Simulation summary

LAK on r2SCAN geometries gives an O atom (bonded to 2 In and 1 Zn; 3.81 Å from the defect) at an O vacancy holding two H (charge 0; as two H on metals; the missing O was bonded to 2 In and 2 Zn; nearest metals In at 2.1 Å, Zn at 2.2 Å, Zn at 2.3 Å, In at 2.3 Å and Zn at 3.3 Å) in amorphous In-Zn oxide (In:Zn = 2:1) (remark: such values missed their lab check; a learned potential made the glass) an oxygen-17 quadrupolar coupling C_Q of 4.05 MHz. CCSD(T)//ωB97X-D3(BJ) predicts that gas-phase ZnFCl fragmenting into ZnF and atomic chlorine (remark: not checked against measurements) has a ΔE_diss(0 K) of 4.45 eV. r2SCAN+rVV10 on rescaled rev-vdW-DF2 geometries predicts that substitutional H at the Mo site 1.1 Å below the Si-terminated (112) surface of tetragonal MoSi2 (H sits at the side of the vacancy, whose formation is included) (remark: the same calculation in rev-vdW-DF2 missed its lab check on pure metals; metastable, as the impurity lies lower away from the site) has a substitution energy (H taken from gaseous ½ H2, Mo returned to solid Mo) of 3.33 eV and a ΔE_seg (this site minus the equivalent site at 5.0 Å depth) of -0.95 eV. hybrid DFT (HSE06) predicts that an N atom (bonded to 1 Al at 1.90 Å and 3 Ga at 1.92 to 1.99 Å; 2.3 Å from the defect's centre; 6.2 Å into the Al0.25Ga0.75N from the interface at the Ga face (0001) of GaN) at interstitial H (charge -1; 4.8 Å into the Al0.25Ga0.75N from the interface at the Ga face (0001) of GaN) in a stack of fully strained Al0.25Ga0.75N epilayer on GaN(0001) (remark: one small model of the interface; the alloy is an ordered stand-in) has an IAO partial charge on N in the ground state of -0.90 e. hybrid DFT (HSE06) predicts that the K_Al defect in AlN (aluminium nitride) (lowest formation energy configuration for each q) (remark: not checked against measurements) has a lowest principal value of the defect elastic dipole, q = -2, Fermi energy at the valence-band maximum (expansion positive) of 8.7 eV, a middle eigenvalue of the elastic dipole tensor, charge state -2, EF at the valence band maximum (positive for lattice expansion) of 31.5 eV and a highest elastic dipole principal value for the defect with charge -2, Fermi level at the top of the valence band (expansion positive) of 31.5 eV. RPBE//r2SCAN+rVV10 gives the reaction C8H17S* → C8H17* + S* at a full inhibitor layer of 1-octanethiol (bound by OctSH → C8H17S* + ½ H2; 6.1 per nm²) on bare Cu(111) (1.48 nm² cell) (remark: r2SCAN+rVV10 missed its lab check on layers' densities and losses) an Ea of 1.58 eV. scalar-relativistic LDA gives a pair of neutral Tl and Pb atoms in vacuum (lowest state found, impact parameter b = 0, vs. Ecm) (remark: not checked against measurements; lacks spin-orbit coupling, which matters here) a distance of closest approach r0 at E = 1 eV of 2.142 angstrom, a distance of closest approach r0 at E = 3 eV of 2.030 angstrom, a distance of closest approach r0 at E = 10 eV of 1.832 angstrom, a distance of closest approach r0 at E = 30 eV of 1.603 angstrom and a distance of closest approach r0 at E = 100 eV of 1.330 angstrom. HISS predicts that the C_i defect in 4H-carborundum (net magnetization 1 μB (q = -1), 0 μB (q = -2)) (remark: this method missed its lab check) has an E(2-/1-) - E_VBM of 3.14 eV and an E_CBM - E(2-/1-) of 0.54 eV. hybrid DFT (HSE06) predicts that the O_i defect in cubic boron nitride (most stable configuration on the diffusion path) (remark: not checked against measurements) has a lowest principal value of the force dipole tensor at defect charge q = 0 (positive when it dilates the crystal) of 15.5 eV, a second-largest principal component of the elastic dipole tensor for charge state 0 (positive if the defect expands the lattice) of 15.5 eV and a P1 in the 0 charge state (elastic dipole principal values ordered P1 ≥ P2 ≥ P3, positive for dilatation of the crystal) of 44.7 eV. RPBE//rev-vdW-DF2 gives the bimolecular surface reaction of Al(CH3)3 and RuF5 adsorbates to Al(CH3)3F and RuF4 adsorbates on the (0001) face of ruthenium (remark: this method puts whole depositions too far uphill; a bond is so stretched that an adsorbate may be little more than its pieces; a pose with a barely broken bond is lower) a reaction energy E_rxn, non-interacting separate adsorbates of -1.71 eV. harmonic transition-state theory on rev-vdW-DF2 predicts that the reaction (MeCp)* → cyclo[C(CH2)CHCHCHCH]* + H* on Si-terminated PtSi(011) (axes b < a < c) (remark: this method missed its lab check on barriers; the barrier may be too low, as DFT didn't follow the whole path) has a log10(kf/s⁻¹) at 200 °C of 4.9, a log10(kf/s⁻¹) at 300 °C of 6.5, a log10(kf/s⁻¹) at 400 °C of 7.5 and a log10 kb (s⁻¹ per site, unit coverages) at 300 °C of 0.0. transition-state theory on r2SCAN+rVV10 gives WCl5 adsorbed on a full inhibitor layer of acetic acid (bound by AcOH + OH* → C2H3O2* + H2O; 3.4 per nm²) on amorphous SiO2 with 4.1×10¹⁴ OH/cm² (cell footprint 1.45 nm²) (remark: not checked against measurements; one patch of a glass that a learned potential made; the slab has a lower form; with estimated vibrations) an Arrhenius Ea for molecular desorption at 400 °C of 1.23 eV, a log10 of the desorption prefactor of the molecularly adsorbed species in s⁻¹ at 400 °C of 17.3, a log10(k_des/s⁻¹) for molecular desorption at 250 °C of 5.4, a log10(k_des/s⁻¹) for molecular desorption at 400 °C of 8.1 and a log10(k_des/s⁻¹) for molecular desorption at 550 °C of 9.7.